Computed values

[LDA] ordered Sn0.5Ge0.5O2 in P-421m, (100) face, 6.9-Å-thick slab: computed band gap = 1.7 eV
[PBEsol] La2Y2Lu2O9 in P3m1, neutral O vacancy (next to 1 Lu and 3 Y), 45-atom cell: computed widest gap near the Fermi level = 1.895 eV, computed gap between filled and empty levels = 1.089 eV
[HSE06@PBE] ordered In0.5Ga0.5S in R3m, nanosheet, 3 monolayers: computed band gap = 1.9 eV
[vdW-DF] Ba3Sr2Ta2Nb2O15 in P3m1: mean electron mass = 0.82 electron masses
[PBE] Si8O15N in C2: largest spin moment on one atom = 0.514 μB
[PBEsol] MnCo in P-6m2, (11-20) surface, 6.1 Å film (remark: doubtful): computed band gap = 0.0 eV
[PBE] ordered Sn0.5Ge0.5SSe, nanosheet: electron affinity = 5.6 eV
[PBE] Sb2S3 in C2/m, sheet, 1 layer: ionization potential = 6.0 eV
[PBE+D3(BJ)] ordered In0.75Ga0.25Te0.25Se0.75 in P3m1, I_Te, 1 out of 4: lattice constant a = 4.051 Å, lattice constant c = 16.72 Å, mean distance from the doped site to its 3 nearest neighbours = 2.839 Å, change in volume per atom = 0.362 %
[PBEsol] HgZnBiBr in P3m1, (11-20) face, 9.4-Å-thick slab (remark: doubtful: it includes the strain energy of another functional's geometry): surface energy = 0.2 J/m²
[PBEsol] FeTi2S4 in C2/m: density of states within about 0.2 eV of the Fermi level = 0.517 states/eV per atom
[PBEsol] In2GaAsSb2 in P3m1, Se substituting for Sb (next to 1 Ga and 3 In), 1 in 12 (remark: doubtful): substitution energy = -0.6 eV
[WC] CdAl2S2O2 in Imma: computed band gap = 1.1 eV
[PBEsol] C49-TiSi2, (001) face, 5.4-Å-thick slab: work function = 4.4 eV [measured: TiSi2 (Fddd): work function = 3.95 eV]
[PBEsol] ZrPtGe in F-43m, Lu_Zr, 1 out of 8: substitution energy = 0.5 eV
[LDA] C49 ZrSi2, (001) face, 9.2-Å-thick slab: work function = 4.6 eV [measured: ZrSi2 (Cmcm): work function = 3.95 eV]
[WC] TaTiSi2 in Cmmm, (100) surface, 8.9 Å film: work function = 4.1 eV
[PBEsol] rocksalt LiCl in Fm-3m, neutral Va_Li, periodic cell with 32 atoms: mean outward shift of the defect site's first shell of neighbours = 0.064 Å, largest shift of a host atom = 0.067 Å
[PBE] RhCo, (001) film, about 8 Å thick ({10-11} on the underlying hexagonal axes), with Pt for the outermost Co: work function = 5.2 eV
[PBE] In2GaN3 in Cmc21: bulk modulus = 135 GPa
[PW91] Sn3SiGe5C9 in P31m, Sb_Sn, 1 out of 6 (remark: doubtful): net spin moment of the cell = 0.004 μB, largest spin moment on one atom = 0.000 μB
[PBEsol] LaCoCuSi2 in I-4m2, Mn_Co, 1 out of 5: lattice constant a = 4.084 Å, lattice constant c = 9.773 Å, mean distance from the doped site to its 4 nearest neighbours = 2.450 Å, change in volume per atom = 1.028 %
[LDA] monoclinic CoGe, (100) face, 5.8-Å-thick slab (remark: doubtful: it includes the strain energy of another functional's geometry): surface energy = 2.1 J/m²
[PET-MAD-S 1.6 (machine-learned potential)] rocksalt RbBr in Fm-3m: energy of formation = -2.1 eV per atom [measured: formation enthalpy = -389.2 kJ/mol (298 K)]
[HSEsol] HfGeO4 in P2/c, (001) face, 9.9-Å-thick slab: computed band gap = 4.3 eV
[rev-vdW-DF2] Ga2TeSe in P-3m1, sheet, 3 layers (remark: doubtful): electron affinity = 4.4 eV
[PBE] ordered Ga0.75Al0.25N in P3m1: volume = 11 Å³ per atom
[PBE] TlSbTe2 in R-3m, (11-20) face, 4.5-Å-thick slab: mean distance to the nearest neighbour = 2.953 Å, distance between the film's outermost nuclei = 2.591 Å, shortest distance between two atoms = 2.814 Å
[PBEsol] rock-salt AgCl in Fm-3m, (001) surface, 10.9 Å film: electron affinity = 4.5 eV [measured: AgCl (Fm-3m): electron affinity = 3 eV]
[HSE06@PBE] SnSi4C5 in P3m1: computed widest gap near the Fermi level = 1.835 eV, computed gap between filled and empty levels = 1.835 eV
[HSE06@PBE] zincblende AlSb, (110) face, 11.0-Å-thick slab: electron affinity = 4.0 eV [measured: electron affinity = 3.65 eV (single crystal, (110) face, photoelectric threshold minus gap)]
[PBE] CSi3 in R3m, Sb_C, 1 out of 7 (remark: doubtful: it includes the strain energy of another functional's geometry): substitution energy = 0.1 eV